{"formula": "amorphous InGaZnO4 of low density (4.75 g/cm³)", "case": "Ga atom (neighbours O at 1.83, 1.84 and 1.84 Å; H at 1.60 Å; nearest metal Zn at 2.94 Å; 1.6 Å from the defect) at an O vacancy holding one H (charge -1; as H on metal; the missing O was bonded to 1 Ga and 3 Zn; nearest metals Ga at 1.7 Å, Zn at 1.8 Å, Zn at 2.1 Å, Ga at 3.7 Å and In at 3.7 Å)", "xc": "DFT-r2SCAN", "remark": "not checked against measurements; a learned potential made the glass; it may ionize in a larger cell; metals trap two of the electrons, and in HSE06 such forms are almost never as stable as charge +1; without the cell's charged background, about 0.2 eV higher per unit of positive charge; with the core hole its sign may differ", "Ga 1s binding energy shift without final-state effects, relative to the Ga average in the defect-free film [eV]": 0.25, "initial-state ΔBE(Ga 1s) vs. the same atom without the defect [eV]": 0.41}